Calculated properties

An ordered monolayer of the carboxylic acid C13H26O2 (R-COOH → RCOO* + ½ H2, R = dodecyl) on (0001) face of bare cobalt (3.81 molecules per nm², 1 per cell) was studied in r2SCAN+rVV10 on rev-vdW-DF2 geometries (remark: this kind of calculation missed its lab check; such changes were mostly too negative), where its work function change upon coating equals -1.48 eV. Within r2SCAN+rVV10//rev-vdW-DF2, Rh(cod)Cp adsorbed on Rh(111) precovered with 1.3 (Cp) per nm² (1.57 nm² cell, cod: 1,5-cyclooctadiene) (remark: the same calculation in rev-vdW-DF2 missed its lab check on clean surfaces; the slab's lower magnetic state isn't used) is found to have a formation energy (against Rh(cod)Cp(g)) of -1.56 eV and an E_ads − E_ads(clean surface), positive if weaker of 0.37 eV. Within PBEsol + a wind-force scattering model, the vacancy-mediated Al self-diffusion jump in zirconium trialuminide (I4/mmm, No. 139) (2.95 Å jump with fractional vector 0, -0.5, -0.13, from the 4c Al site to the 4e Al site, D023 structure) (remark: the same calculation in r2SCAN missed its lab check; the scattering model may not suit this case; its sign is often wrong in transition metals) is found to have an electron-wind parameter K = ρZ_wind for I ∥ jump vector, counted negative when the wind drives the atom along the electron flow of -65 μΩ cm. O₂/t-MoSi₂(112) (Si-terminated) was studied in RPBE//rev-vdW-DF2 (remark: the same calculation in rev-vdW-DF2 missed its lab check on binding energies; the surface itself rearranges; some starts fell apart, so it may be short-lived), where its adsorption Gibbs free energy ΔG_ads(T, p) at T = 200 °C and p = 10 Pa, harmonic approximation equals -0.45 eV, its adsorption Gibbs free energy ΔG_ads(T, p) at T = 300 °C and p = 10 Pa, harmonic approximation equals -0.20 eV and its adsorption Gibbs free energy ΔG_ads(T, p) at T = 400 °C and p = 10 Pa, harmonic approximation equals 0.04 eV. Within RPBE, magnesium at the coincidence interface joining Cu(111) to bcc Ta(110) (one solute atom per 0.78 nm², matched at 14:10 surface cells, rotated by 10.2°, Ta strained by 3.1% and -2.7%) (remark: not checked against measurements; an idealized interface, with no sites tried inside the Ta) is found to have an E_seg,min (from a bulk Cu substitutional site, negative if bound) of -0.21 eV. The reaction O-H* + Mo(PhEt)2 → O-Mo(PhEt)(PhEt·H)* (Mo(PhEt)2 = bis(ethylbenzene)molybdenum) at a full inhibitor layer of acetic acid (bound by AcOH + OH* → C2H3O2* + H2O; 5.4 per nm²), less one molecule per cell, on non-crystalline Al₂O₃ with 7.2 surface OH groups per square nanometer (1.11 nm² cell, gas at 10 Pa) was studied in transition-state theory on optB88-vdW//r2SCAN+rVV10 (remark: not checked against measurements; a surface atom is drawn up, over an unknown barrier; an unconfirmed saddle; one patch of a glass that a learned potential made; the reference layer relaxed to a lower form; the slab has a lower form; with estimated vibrations), where its log10(k/s⁻¹) from the adsorbed state at 250 °C equals -11.6. Within LAK on r2SCAN geometries, an O atom (bonded to 2 In and 2 Ga at 1.94 to 2.22 Å) in amorphous indium gallium oxide with an atomic In:Ga ratio of 2:1 (defect-free, quenched sample 1) (remark: such values missed their lab check; a learned potential made the glass) is found to have a NQCC C_Q for ¹⁷O of -2.15 MHz. A Ga atom (neighbours O at 1.80, 1.83 and 1.88 Å; H at 1.63 Å; nearest metal Ga at 3.05 Å; 1.63 Å from the defect) at an O vacancy holding two H (charge 0; as two H on metals; the missing O was bonded to 2 Ga and 1 Zn; nearest metals Ga at 1.9 Å, Ga at 2.0 Å, Zn at 2.2 Å, Ga at 3.1 Å and Ga at 3.2 Å) in amorphous indium gallium zinc oxide with an atomic ratio of In:Ga:Zn = 1:3:2 was studied in DFT (r2SCAN) (remark: such values missed their lab check; a learned potential made the glass), where its gallium-71 quadrupolar coupling C_Q equals 24.8 MHz and its η (EFG) equals 0.36. B3-type GaN with cation-site occupancies of 25% Mg and 12.5% Ta (stress-free, one quasi-random Ga30Mg12Ta6N48 cell) was studied in HSE06 on r2SCAN+rVV10 geometries (remark: not checked against measurements), where its VBM position with the wurtzite VBM as zero, anion-aligned equals 0.02 eV and its conduction band edge position relative to the wurtzite conduction band edge, aligned at the anions equals -0.35 eV. Within scalar-relativistic Hartree-Fock, an isolated pair of neutral Na and Lu atoms (lowest electronic state found, spin-unrestricted) (remark: unlike r2SCAN's) is found to have a 2M_S at R = 1.3 Å of 2. the gas-phase dissociative ionization e⁻ + TaO(OMe) → Ta(OMe) + O⁺ + 2 e⁻ was studied in CCSD(T)//ωB97X-D3(BJ) (remark: not checked against measurements; spin-contaminated), where its 0 K thermochemical threshold energy equals 21.70 eV. Within harmonic transition-state theory on optB88-vdW//rev-vdW-DF2, SiClI₂(a) → SiI₂(a) + Cl(a) on CoSi(100)-Co/Si (remark: the same calculation in rev-vdW-DF2 missed its lab check on barriers) is found to have a log10 of the forward rate constant in s⁻¹ at 200 °C of 7.5, a log10 of the forward rate constant in s⁻¹ at 300 °C of 8.4, a log10 of the forward rate constant in s⁻¹ at 400 °C of 9.0 and a log10 of the reverse rate constant in s⁻¹ at 300 °C, per site at unit coverages of 7.7.